Formula & Symmetry & Case & Functional & Remark & Result \\
\hline
InP & P-6m2 & - & PET-OMAD-S (machine-learned potential) & - & energy relative to zinc blende 340.5 meV atom⁻¹ \\
Ti & P6/mmm, no. 191 & - & r2SCAN-L & - & mean density of states in a window of roughly ±0.2 eV centred on E$_F$ 0.915 states/eV per atom; average Fermi velocity 2.040 10⁵ m/s \\
ZnTa$_4$C$_2$P & P$\bar{6}$m2, no. 187 & - & PBEsol & - & incompressibility 210 GPa \\
Mn$_3$Cd$_2$SSe$_4$ & R3m, no. 160 & - & MACE-MPA-0 (machine-learned potential) & not the ground state & V/N 27.2 Å^3/atom \\
InSrO$_6$I & P312, no. 149 & - & GAM & - & incompressibility 82 GPa \\
ZrAl$_2$PbO$_6$ & P$\bar{3}$m1, no. 164 & - & r2SCAN & - & reciprocal of the direction-averaged inverse hole effective mass 1.517 m₀ \\
PtNiCr$_2$N & P4/mmm, no. 123 & - & HISS & doubtful & V/N 12.7 Å^3/atom \\
LaCaSi$_2$ & Cmcm, no. 63 & on the lattice of BaLaSi2 & r2SCAN & - & mean density of states in a window of roughly ±0.2 eV centred on E$_F$ 0.530 states/eV per atom \\